Calculated properties

| Compound | Space group | Functional | Formation energy per atom [eV/atom] |
|---|---|---|---|
| Mg2Pb3Se4Te | Imm2 | MACE-MPA-0 (machine-learned potential) | -0.66 |